DFT results

HSE06 predicts that a neutral Zn vacancy in TaCu3Zn2 (space group P4/mmm) (24-atom cell) has a density of states within about 0.4 eV of the Fermi energy of 0.378 states/eV per atom. r2SCAN+SOC predicts that the (11-20) surface of WNb2HfN4 (space group P-6m2) (5.9 Å film) has a density of states within about 0.2 eV of the Fermi energy of 0.523 states/eV per atom. LDA predicts that the (110) surface of InGaAsSb (space group P4mm) (16.1 Å film) has a density of states within about 0.2 eV of the Fermi energy of 0.340 states/eV per atom. r2SCAN+D3(BJ)-ATM+SOC predicts that the (100) surface of CsGeTaS5 (space group P-1) (13.2 Å film) (remark: doubtful: it includes the strain energy of another functional's geometry) has an E_surf of 0.30 J/m2. r2SCAN+SOC gives Ag substituting for Pt in Mg4IrPtAl2 (space group P-6m2) (1 in 4) a density of states within about 0.4 eV of the Fermi energy of 0.379 states/eV per atom. rVV10 predicts that PbCa2I6 (space group P-31m) has a formation enthalpy of -1.66 eV atom⁻¹. PBEsol gives iron(II) selenate (FeSeO4) (space group Pmn2_1) (remark: not the ground state; without LO-TO splitting) a maximum zone-center phonon frequency (no LO-TO splitting) of 735 cm-1. TASK predicts that a neutral missing platinum atom (VPt) in CuPtScMg (space group F-43m) (32-atom cell) has a density of states within about 0.4 eV of the Fermi energy of 0.514 states/eV per atom.